Simulation summary

KNb3O8 [Cmcm, #63]
functional: r2SCAN+rVV10
highest phonon at Γ with LO-TO splitting: 1006 cm⁻¹

monoclinic KLuW2O8
functional: revPBE
highest phonon at Γ with LO-TO splitting: 902 cm⁻¹

calomel (HgCl)
functional: r2SCAN+D4
highest phonon at Γ with LO-TO splitting: 279 cm⁻¹

zinc-blende CuBr
functional: r2SCAN+D3
highest phonon at Γ with LO-TO splitting: 165 cm⁻¹
LO phonon at Γ: 165 cm⁻¹
experimental value: zone-centre LO phonon = 170 cm⁻¹ (zincblende, 40 K)

1T-ZrSe2 [P-3m1]
functional: B3LYP
remark: it relaxed far from the starting structure
highest phonon at Γ with LO-TO splitting: 255 cm⁻¹

K2SO4 [Pnma]
functional: r2SCAN+D4
highest phonon at Γ with LO-TO splitting: 1192 cm⁻¹

Sc3CrO6 [R-3, #148]
functional: RPBE
highest phonon at Γ with LO-TO splitting: 677 cm⁻¹

monoclinic GaTe [C2/m, #12]
functional: B3LYP
remark: it relaxed far from the starting structure
highest phonon at Γ with LO-TO splitting: 271 cm⁻¹

Cu3N [Pm-3m]
functional: r²SCAN
highest phonon at Γ with LO-TO splitting: 677 cm⁻¹
LO phonon at Γ: 678 cm⁻¹

covellite CuS [P6_3/mmc, #194]
functional: r2SCAN-L
remark: the same as without the splitting, since it is a metal in r²SCAN-L
highest phonon at Γ with LO-TO splitting: 424 cm⁻¹

2H-WSe2 [P6_3/mmc, #194]
functional: r2SCAN+D3
highest phonon at Γ with LO-TO splitting: 311 cm⁻¹

fluorite CdF2 [Fm-3m, #225]
functional: r²SCAN
highest phonon at Γ with LO-TO splitting: 387 cm⁻¹
LO phonon at Γ: 387 cm⁻¹
experimental value: zone-centre LO phonon = 404 cm⁻¹ (fluorite, 298 K)

bromargyrite (AgBr)
functional: RPBE
highest phonon at Γ with LO-TO splitting: 105 cm⁻¹
LO phonon at Γ: 105 cm⁻¹
experimental value: zone-centre LO phonon = 17 meV, or 137 cm⁻¹

hexagonal MgB2
functional: MS2
remark: the same as without the splitting, since it is a metal in MS2
highest phonon at Γ with LO-TO splitting: 733 cm⁻¹

TmPO4 [I4_1/amd, #141]
functional: PBEsol, harmonic, on the crystal relaxed again in that
highest phonon at Γ with LO-TO splitting: 1169 cm⁻¹

Ti3AlC2 [P6_3/mmc, #194]
functional: vdW-DF2
remark: the same as without the splitting, since it is a metal in vdW-DF2
highest phonon at Γ with LO-TO splitting: 616 cm⁻¹

AlAs
functional: r2SCAN+D3
highest phonon at Γ with LO-TO splitting: 404 cm⁻¹
LO phonon at Γ: 404 cm⁻¹
experimental value: zone-centre LO phonon = 404 cm⁻¹ (300 K)

FeSb2O4 [P4_2/mbc, #135]
functional: PBE0
highest phonon at Γ with LO-TO splitting: 750 cm⁻¹

YbTe [Fm-3m]
functional: HSE06
highest phonon at Γ with LO-TO splitting: 139 cm⁻¹
LO phonon at Γ: 139 cm⁻¹
experimental value: zone-centre LO phonon = 145 cm⁻¹ (IR)

hcp Mg [P6_3/mmc, #194]
functional: vdW-DF-cx
remark: the same as without the splitting, since it has no polar mode
highest phonon at Γ with LO-TO splitting: 245 cm⁻¹

cubic perovskite RbCoF3
functional: r2SCAN+rVV10
remark: with PBEsol+U's ε∞
highest phonon at Γ with LO-TO splitting: 482 cm⁻¹

rock-salt RbCl [Fm-3m, #225]
functional: B3LYP
highest phonon at Γ with LO-TO splitting: 162 cm⁻¹
LO phonon at Γ: 162 cm⁻¹
experimental value: zone-centre LO phonon = 176 cm⁻¹ (NaCl structure, 300 K, inelastic neutron scattering)

carobbiite (KF)
functional: r2SCANh
highest phonon at Γ with LO-TO splitting: 327 cm⁻¹
LO phonon at Γ: 327 cm⁻¹
experimental value: zone-centre LO phonon = 326 cm⁻¹ (cubic)

monoclinic NiWO4
functional: revPBE
highest phonon at Γ with LO-TO splitting: 813 cm⁻¹